DFT results

amorphous InGaZnO4 cooled from the melt at 270 K/ps, In atom (bonded to 6 O; 3.04 Å from the defect) at interstitial H (charge -1; as H on metal; nearest metals Ga at 1.6 Å, Zn at 3.0 Å, In at 3.0 Å, Zn at 3.1 Å and Ga at 3.2 Å) | HSE06 on r2SCAN geometries (remark: such values missed their lab check, which had only other elements; a learned potential made the glass; usually not the lowest form at this charge; includes a lasting rearrangement of the glass) | C_Q(¹¹⁵In) 169 MHz